First-principles data

| compound | case | functional | remark | result |
|---|---|---|---|---|
| Sb on Si's site near the interface of SiO2 on Si0.75Ge0.25(001) strained to Si | 1.7 Å into the amorphous SiO2 from interface 1, at a site bonded to 4 O | r²SCAN | one site in one model; includes a wider rearrangement of the stack; the same calculation in HSE06 missed its lab check | defect transition level (0/-1) above E_V of Si0.75Ge0.25 0.41 eV |
| substitutional B on the Si sublattice with added H, near the interface of HfO2/SiO2 on Si0.75Ge0.25(001) with the in-plane lattice constant of Si | 7.3 Å into the Si0.75Ge0.25 from interface 1, the upper (001) face of Si0.75Ge0.25 against SiO2 | r²SCAN | one site in one model; one charge is only metastable; the passivant doesn't stay bonded at the defect; the same calculation in HSE06 missed its lab check | defect transition level (0/-2) above E_V of Si0.75Ge0.25 0.87 eV; defect transition level (-1/-2) above E_V of Si0.75Ge0.25 0.87 eV |